DFT results

We ran PBEsol on the band of the O-H stretch of OH bonded to Hf and Si (one mode per cell) at the reacting site after the step O-H* + HfCp(NMe2)3 → O-Hf(NMe2)3* + CpH on α-cristobalite SiO2(101) with 4.9 single silanols per nm² (1.6 nm² cell) (remark: such values missed their lab check in r2SCAN+rVV10; the product may have lower forms) and found that its harmonic wavenumber is 3608 cm-1.

When the band of the symmetric C-H stretch of CH3 bonded to Ga (2 modes per cell) at the reacting site after the step GaMe3 → GaMe2* + Me* on bare Ru(0001) (1.0 nm² cell) is calculated with rev-vdW-DF2 (remark: such values missed their lab check in r2SCAN+rVV10; the product may have lower forms), the harmonic wavenumber (intensity-weighted mean) is 2922 cm-1.

When the Si–O complex (SiGa–OP) in zincblende gallium phosphide (space group F4̄3m, No. 216) (charge 0, Cs symmetry, local vibrational mode: the 4th highest of 6, in a phonon gap) is calculated with r2SCAN (remark: its lab check passed, but had no case like this), the harmonic wavenumber is 293 cm-1, the harmonic wavenumber (¹⁸O in place of ¹⁶O at the defect's O) is 289 cm-1 and the harmonic wavenumber (³⁰Si in place of ²⁸Si at the defect's Si) is 292 cm-1.

We ran PBEsol at r2SCAN's lattice on a Na atom occupying an In lattice site (NaIn) in c-indium oxide (charge -2, S6 symmetry, local vibrational mode: the only one, 2-fold degenerate, in a phonon gap) (remark: its lab check passed, but had no case like this; may lie within the host's longitudinal optical band) and found that its harmonic wavenumber is 262 cm-1.

We ran r2SCAN+rVV10 on the band of the Ge-H stretch of GeH bonded to three Ge (one mode per cell) at the reacting site after the step SiH3CH3(g) → SiH2CH3* + H* (at the two atoms of one dimer (bare Ge and bare Ge)) on clean, 2×1-reconstructed (001) face of germanium (2.6 nm² cell) (remark: the product may have lower forms) and found that its harmonic wavenumber is 2040 cm-1, its anharmonic wavenumber (Morse estimate) is 1958 cm-1 and its harmonic wavenumber with D in place of H is 1452 cm-1.

When the band of the in-plane vibration of H bonded to three Ir (the lower in wavenumber of 2 such; one mode per cell) at the reacting site before the step NMe2* + H* → HNMe2 (earlier: HNMe2 dissociates at a bond to H) on Ir(111) (clean) (1.0 nm² cell) is calculated with PBEsol (remark: such values missed their lab check in r2SCAN+rVV10), the harmonic wavenumber is 619 cm-1.

We ran PBEsol on the band of the Hf-Cl stretch of Cl bonded to Hf (the higher in wavenumber of 2 such; one mode per cell) at the reacting site after the step N-H* + HfCl4 → N-HfCl3* + HCl on aminated monoclinic HfO2(001), with 3.8 bridging NH2 and 3.8 bridging OH per nm² (1.1 nm² cell) (remark: such values missed their lab check in r2SCAN+rVV10; the product may have lower forms) and found that its harmonic wavenumber is 358 cm-1.

When Mg on Si's site next to Ti on Si's site in 4H-SiC (space group P63mc) (4H polytype, charge -2, C1 symmetry, local vibrational mode: the 2nd highest of 5, mostly of atoms other than the defect's Mg, in a phonon gap) is calculated with HSE06 at r2SCAN's lattice (remark: its lab check passed, but had no case like this), the harmonic wavenumber is 706 cm-1.

When the band of the antisymmetric Si-N stretch of N bonded to Hf and two Si (one mode per cell) at the reacting site before the step N-H* + N-HfCl3* → (N)2HfCl2* + HCl (earlier: HfCl4 binds at N-H and loses Cl as HCl) on β-Si₃N₄(0001) with NH₂ and NH coverages of 6.0 and 6.0 nm⁻² (1.5 nm² cell) is calculated with PBEsol (remark: such values missed their lab check in r2SCAN+rVV10), the harmonic wavenumber is 1032 cm-1.

When the Si–In complex (SiGa–InGa) in wurtzite gallium nitride (space group P6₃mc, No. 186) (charge +1, C1 symmetry, local vibrational mode: the 3rd highest of 7, mainly a stretch of N-Si) is calculated with RPBE at r2SCAN's lattice (remark: may lie within the host's longitudinal optical band), the harmonic wavenumber is 770 cm-1.

We ran rev-vdW-DF2 on the band of the in-plane vibration of H bonded to three W (the lower in wavenumber of 2 such; 2 modes per cell) at the reacting site after the step aniline → NHPh* + H* (aniline dissociates at a bond to H) on bare W(110) (1.1 nm² cell) (remark: such values missed their lab check in r2SCAN+rVV10; the product may have lower forms) and found that its harmonic wavenumber (intensity-weighted mean) is 545 cm-1.

When the H–Cl complex (Hᵢ–Cl(Se)) in zincblende zinc selenide (charge 0, C2v symmetry, local vibrational mode: the highest of 4, an asymmetric Zn-H-Zn stretch) is calculated with RPBE at r2SCAN's lattice (remark: rough, as the stretch pulls hard on its neighbours), the harmonic wavenumber (64-site cell, one k-point) is 1608 cm-1.

When the O–O complex (OF–OF) in CaF₂ (calcium fluoride) (space group Fm3̄m, No. 225) (charge +1, D2h symmetry, local vibrational mode: the 2nd highest of 2) is calculated with PBEsol at r2SCAN's lattice (remark: may lie within the host's longitudinal optical band), the harmonic wavenumber is 441 cm-1.

When the H–vacancy complex (Hᵢ–Va(In)) in CuAu-I ordered In₀.₅Ga₀.₅As (In and Ga in alternate (001) planes (the real alloy is mostly random), charge -2, Cs symmetry, local vibrational mode: the highest of 3, mainly a stretch of As-H) is calculated with RPBE at r2SCAN's lattice, the harmonic wavenumber (64-site cell, one k-point) is 2088 cm-1.

We ran r2SCAN+rVV10 on the band of the rock of CH3 bonded to Si (the 3rd highest in wavenumber of 3 such; one mode per cell) at the reacting site after the step Si-H* + SiMe3(NMe2) → Si-SiMe3* + HNMe2 on H:Si₀.₅Ge₀.₅(100)-2×1 with both atoms of every dimer singly H-terminated (1.2 nm² cell) (remark: one random arrangement of the alloy; the product may have lower forms) and found that its harmonic wavenumber is 674 cm-1 and its harmonic wavenumber with D in place of H is 507 cm-1.

We ran rev-vdW-DF2 on the band of the antisymmetric C-H stretch of CH2 bonded to C and Ru (2 modes per cell) at the reacting site after the step Ru(dmbd)(CO)3 → Ru(dmbd)(CO)2* + CO* (dmbd = 2,3-dimethylbutadiene) on Al(111) (clean) (1.1 nm² cell) (remark: such values missed their lab check in r2SCAN+rVV10; the product may have lower forms) and found that its harmonic wavenumber (intensity-weighted mean) is 3077 cm-1.

When the O–O complex (Oᵢ–Oᵢ) in α-alumina (charge +2, C1 symmetry, local vibrational mode: the 2nd highest of 2, mainly a stretch of O-O) is calculated with HSE06 at r2SCAN's lattice (remark: its lab check passed, but had no case like this), the harmonic wavenumber is 1161 cm-1.

When a gain peak (mostly the symmetric N-H stretch of NH2 bonded to Si) in the infrared difference spectrum (after less before, reacting groups only, field normal to the surface, 20 cm-1 line width) of the step N-H* + SiMe3(NMe2) → N-SiMe3* + HNMe2 on Si(100)-(2×1) surface made up of H–Si–Si–NH₂ dimers with all NH₂ groups on one side of the row (1.2 nm² cell) is calculated with r2SCAN+rVV10 (remark: the product may have lower forms), the harmonic wavenumber is 3457 cm-1.

When the vacancy–Al complex (VTe–AlZn) in sphalerite zinc telluride (charge +1, Cs symmetry, local vibrational mode: the 3rd highest of 4) is calculated with HSE06 at r2SCAN's lattice (remark: the structure may be metastable in r2SCAN), the harmonic wavenumber (64-site cell, one k-point) is 239 cm-1.

When the Si–Ag complex (SiZn–AgZn) in B4 zinc oxide (charge +2, C1 symmetry, local vibrational mode: the 2nd highest of 4) is calculated with RPBE at r2SCAN's lattice (remark: its lab check passed, but had no case like this), the harmonic wavenumber is 816 cm-1.

We ran RPBE at r2SCAN's lattice on Ge on C's site next to interstitial C in C (space group Fd-3m) (charge -2, Cs symmetry, local vibrational mode: the 2nd highest of 5 found about its light atoms) (remark: the defect has a further local mode, which wasn't calculated) and found that its harmonic wavenumber is 1631 cm-1.

When the band of the O-H stretch of weakly hydrogen-bonded OH bonded to two La (mixed with the O-H stretch of OH bonded to three La; one mode per cell) on hydroxylated (0001) face of La₂O₃ in the hexagonal phase with an areal density of 10.0 OH per nm² (1.2 nm² cell) is calculated with r2SCAN+rVV10 (remark: such values missed their lab check in r2SCAN+rVV10; one of several forms of this termination), the harmonic wavenumber is 3797 cm-1 and the harmonic wavenumber with D in place of H is 2763 cm-1.

When the band of the bend of OH bonded to Ga (the lower in wavenumber of 2 such; one mode per cell) at the reacting site before the step O-H* + O-AlMe2* → (O)2AlMe* + CH4 (earlier: AlMe3 monomer binds at O-H and loses Me as CH4) on amorphous InGaZnO₄ with 6.9 OH/nm² (1.2 nm² cell) is calculated with r2SCAN+rVV10 (remark: such values missed their lab check in r2SCAN+rVV10; one small patch, and a learned potential made the glass; noisy force constants), the harmonic wavenumber is 855 cm-1 and the harmonic wavenumber with D in place of H is 622 cm-1.

We ran r2SCAN on the vacancy–P complex (VSe–PSe) in 2H-tungsten diselenide (2H polytype, at the measured lattice, charge -1, C1 symmetry, local vibrational mode: the 3rd highest of 3) (remark: may lie within the host's longitudinal optical band) and found that its harmonic wavenumber is 321 cm-1.